hexagonal La2O3 (space group P-3m1), pair made of a nitrogen atom occupying an oxygen lattice site and a nitrogen atom occupying an oxygen lattice site (NO–NO), +1 charge state, S = 1/2, on a 6-fold coordinated O site (mean O–La distance 2.73 Å) and a 4-fold one (mean O–La distance 2.39 Å), near-Cs symmetry by HSE06 (remark: this charge is never the stable one) => spin population summed over all La atoms 0.09 electrons, spin population summed over all N atoms 0.86 electrons, spin population summed over all O atoms 0.06 electrons